Compound, Space group, System, Functional, Result
Ti3Mo3Co7, "R3m, No. 160", -0.75% biaxial strain in the (11-20) plane, PBEsol, "near-Fermi-level density of states (DOS, window half-width ≈ 0.4 eV) 1.333 states/eV per atom; energy relative to the unstrained structure 1.997 meV per atom; half-trace of the in-plane stress tensor (compression negative) -3.567 GPa"
Ru2PtAg, "P3m1, No. 156", -1.5% biaxial strain in the (0001) plane, r²SCAN, "near-Fermi-level density of states (DOS, window half-width ≈ 0.4 eV) 0.647 states/eV per atom; half-trace of the in-plane stress tensor (compression negative) -8.250 GPa"
lautite (CuAsS), -, +1% biaxial strain in the (001) plane, r²SCAN, "near-Fermi-level density of states (DOS, window half-width ≈ 0.4 eV) 0.079 states/eV per atom; energy relative to the unstrained structure 1.079 meV per atom; half-trace of the in-plane stress tensor (compression negative) 0.970 GPa"
SbB2N3, "P-6m2, No. 187", -, LDA, "near-Fermi-level density of states (DOS, window half-width ≈ 0.4 eV) 0.207 states/eV per atom"